Calculated properties

crystal, symmetry, case, method, remark, result
orthorhombic Ga₃AlP₃Sb, "Amm2, No. 38", cell parameters taken from Ga₃AlP₃As, M08-HX, -, theoretical band gap 2.97 eV
ZnNi2V2O8, Cmce, -, LDA+U, -, net moment 0.31 μB/atom
trigonal Cs₃F₂Cl, "P3̄m1, No. 164", -, HSE06+BSE, -, binding energy of the lowest direct exciton 0.944 eV; energy of the lowest bright exciton 5.337 eV; refractive index at 589 nm with excitons 1.672
monoclinic IrAl, "Pm, No. 6", cell parameters taken from AgAl, LDA, "doubtful: the average over energy may be far from the value at the Fermi level itself, and can even change the other way", density of states within about 0.2 eV of the Fermi level 0.400 states/eV per atom